First-principles data

GaIn5Co8Cr2 (space group I4/mmm, #139) / PBEsol+DMFT / calculated band gap Eg: 0.0 eV
GaCrBr2F (space group P4/mmm, #123), no spin / WC / DOS within ~0.4 eV of EF: 1.375 states/eV per atom